Compound, System, Theory, Remark, Ionisation energy [eV]
As2STe2, "atomically thin sheet, on the lattice of Sb2STe2", PBE, doubtful, 6.3
germanium selenide, "atomically thin sheet, +0.75% uniaxial strain along a shortest lattice vector", PBEsol, -, 4.4
iridium(III) bromide, atomically thin sheet, HSEsol, -, 6.7
BiSbSeTe2, "sheet, +0.5% biaxial strain in its plane", PBEsol, doubtful, 5.1
TaNbSe2S2I4, sheet, LDA, -, 5.3
As6SSe4Te4, atomically thin sheet, WC, doubtful, 5.3
Sc2SeTe2, atomically thin sheet, PBE, -, 5.1
MoTe2, "sheet, +3% uniaxial strain in its plane, at right angles to a shortest lattice vector", PW91, -, 5.0